Calculated properties

- KMg2WO5F in Immm, orthorhombic: a learned potential, on a structure that the potential relaxed and DFT didn't volume by a learned potential, on a structure that it relaxed and DFT didn't 13.05 Å³ per atom, formation energy by a learned potential, on a structure that it relaxed and DFT didn't -2.747 eV per atom, energy above rivals by a learned potential, on a structure that it relaxed and DFT didn't 81 meV per atom
- ZrCoCu4 in F-43m: a learned potential, on a structure that the potential relaxed and DFT didn't volume by a learned potential, on a structure that it relaxed and DFT didn't 13.15 Å³ per atom, formation energy by a learned potential, on a structure that it relaxed and DFT didn't -0.045 eV per atom, energy above rivals by a learned potential, on a structure that it relaxed and DFT didn't 91 meV per atom